Crystal  System  Functional  Remark  Result
O-site N dopant in a-InGaZnO4 (3 K/ps quench)  O site originally coordinated by Ga (1.85 Å) and three Zn (2.03, 2.07 and 2.09 Å)  DFT-r2SCAN  a learned potential made the glass; not checked against measurements, and a related check on crystals missed; a single hole may be bound too weakly; one site in one model; includes a lasting rearrangement of the glass  charge-state transition level (+/0) under the CBM 0.54 eV; charge-state transition level (0/-) under the CBM 0.80 eV; charge-state transition level (+/0) referenced to the VBM 1.01 eV; charge-state transition level (0/-) referenced to the VBM 0.74 eV
interstitial O in amorphous In-Ga-Zn-O with an In:Ga:Zn atomic ratio of 1:3:2  site whose q = 0 optimized structure is a peroxide, cation distances 1.96 Å (Ga) and 2.13 Å (Zn) for one O, 1.94 and 2.19 Å (both Ga) for the other  HSE06 (relaxed in HSE06)  a learned potential made the glass; not checked against measurements, and a related check on crystals missed; one site in one model  charge-state transition level (0/-) under the CBM 0.63 eV; charge-state transition level (-/2-) under the CBM 1.52 eV; charge-state transition level (0/2-) referenced to the VBM 1.72 eV; charge-state transition level (0/-) referenced to the VBM 2.16 eV; charge-state transition level (-/2-) referenced to the VBM 1.27 eV
N on O's site in amorphous In-Ga-Zn oxide (In:Ga:Zn = 2:1:1)  at an O site originally bonded to Ga at 1.83 Å, Ga at 1.84 Å, Zn at 2.03 Å  HISS  a learned potential made the glass; not checked against measurements, and a related check on crystals missed; a single hole may be bound too weakly; one site in one model  charge-state transition level (+/0) under the CBM 1.21 eV; charge-state transition level (0/-) under the CBM 1.25 eV; charge-state transition level (+/0) referenced to the VBM 2.18 eV; charge-state transition level (0/-) referenced to the VBM 2.14 eV
F occupying the oxygen site in amorphous 3:1:2 In-Ga-Zn oxide  nearest neighbors of the original O atom: Zn (1.98 Å), Ga (2.01 Å), In (2.08 Å), In (2.18 Å)  HISS  a learned potential made the glass; not checked against measurements; one site in one model; may include the glass's own relaxation  charge-state transition level (+/-) under the CBM -0.14 eV
fluorine substituting for oxygen in amorphous indium gallium oxide with In:Ga = 2:1  at an O site with original bond lengths of 1.85 and 1.87 Å (Ga–O) and 2.30 Å (In–O)  HISS  a learned potential made the glass; not checked against measurements; one site in one model; may include the glass's own relaxation  charge-state transition level (+/-) under the CBM -1.07 eV
In adatom on free-standing monolayer h-BN  -  DFT-HSE06  the electrons may not be bound; the conduction band edge is a weakly bound state; a charge is only barely stable; such values missed their lab check  charge-state transition level (0/-) under the CBM 0.07 eV
N occupying the oxygen site in amorphous 5:1:3 In-Ga-Zn oxide  O site originally coordinated by Ga (1.88 Å) and three In (2.16, 2.18 and 2.23 Å)  DD-PBE0  a learned potential made the glass; not checked against measurements, and a related check on crystals missed; a single hole may be bound too weakly; one site in one model  charge-state transition level (+/0) under the CBM 0.72 eV; charge-state transition level (0/-) under the CBM 0.80 eV; charge-state transition level (+/0) referenced to the VBM 2.06 eV; charge-state transition level (0/-) referenced to the VBM 1.98 eV
O-vacancy defect in a-In-Ga-Zn-O of metal composition In:Ga:Zn = 1:3:6 (atomic)  S3 (154-atom structural model)  DFT-HSE06  a learned potential made the glass; not checked against measurements; the RPA puts such levels lower in energy  thermodynamic (+2/0) level measured downwards from the conduction band minimum, with the site optimized separately for each charge state 0.14 eV
Cl occupying the oxygen site in amorphous 1:1:4 In-Ga-Zn oxide  at an O site with original bond lengths of 1.85 and 1.85 Å (Ga–O) and 1.92 Å (Zn–O)  HISS  a learned potential made the glass; not checked against measurements; one site in one model; includes a lasting rearrangement of the glass  charge-state transition level (+/-) under the CBM -0.47 eV
Cl occupying the oxygen site in amorphous 1:1:2 In-Ga-Zn oxide  O site, defect-free cell: d(O–Zn) = 1.98, 2.13 Å, d(O–In) = 2.11, 2.21 Å  DFT-HSE06  a learned potential made the glass; not checked against measurements; one site in one model  charge-state transition level (+/-) under the CBM -1.39 eV
an O vacancy in amorphous In-Ga-Zn oxide (In:Ga:Zn = 10:1:1)  177-atom sample no. 5  DFT-r2SCAN  a learned potential made the glass; not checked against measurements; the RPA puts such levels lower in energy; the neutral vacancy may ionise in a larger cell  thermodynamic (+2/0) level measured downwards from the conduction band minimum, with the site optimized separately for each charge state -0.54 eV
O_i defect in amorphous In-Ga oxide, cation ratio In:Ga = 3:1  at a site where it rests at charge 0 as a peroxide ion, with O bonded to Ga at 2.03 Å, Ga at 2.03 Å, In at 2.22 Å, and O bonded to In at 2.25 Å, In at 2.29 Å  DD-PBE0  a learned potential made the glass; not checked against measurements, and a related check on crystals missed; a single hole may be bound too weakly; one site in one model  charge-state transition level (0/-) under the CBM 0.50 eV; charge-state transition level (-/2-) under the CBM 1.75 eV; charge-state transition level (0/-) referenced to the VBM 2.60 eV; charge-state transition level (-/2-) referenced to the VBM 1.36 eV
fluorine substituting for oxygen in amorphous gallium zinc oxide with Ga:Zn = 1:1  at an O site with original bond lengths of 1.83 and 1.84 Å (Ga–O) and 1.98 Å (Zn–O)  DFT-HSE06  a learned potential made the glass; not checked against measurements; one site in one model  charge-state transition level (+/-) under the CBM -0.10 eV
O_i defect in amorphous Ga-Zn oxide, cation ratio Ga:Zn = 2:1  at a site where it rests at charge 0 as a peroxide ion, with O bonded to Ga at 1.89 Å, Ga at 2.00 Å, Zn at 2.45 Å, and O bonded to Zn at 1.97 Å, Ga at 2.07 Å  DD-PBE0  a learned potential made the glass; not checked against measurements, and a related check on crystals missed; one site in one model  charge-state transition level (0/2-) under the CBM 1.99 eV; charge-state transition level (0/2-) referenced to the VBM 2.64 eV
interstitial O in amorphous In-Ga-Zn-O with an In:Ga:Zn atomic ratio of 2:1:2  at a site where it rests at charge 0 as a peroxide ion, with O bonded to Zn at 2.10 Å, In at 2.20 Å, In at 2.21 Å, and O bonded to In at 2.28 Å, In at 2.41 Å, In at 2.51 Å  DFT-HSE06  a learned potential made the glass; not checked against measurements, and a related check on crystals missed; a single hole may be bound too weakly; one site in one model  charge-state transition level (0/-) under the CBM 0.29 eV; charge-state transition level (-/2-) under the CBM 1.49 eV; charge-state transition level (0/-) referenced to the VBM 2.11 eV; charge-state transition level (-/2-) referenced to the VBM 0.91 eV
single O2 molecule in an interstitial position in amorphous 1:2 In-Ga oxide  void-adjacent site, q = 0 geometry: triplet O2, d(O–Ga) = 2.26 Å, no metal bond on the second O  DD-PBE0  a learned potential made the glass; not checked against measurements, and a related check on crystals missed; one site in one model  charge-state transition level (0/2-) under the CBM 1.28 eV; charge-state transition level (0/-) under the CBM 1.70 eV; charge-state transition level (-/2-) under the CBM 0.86 eV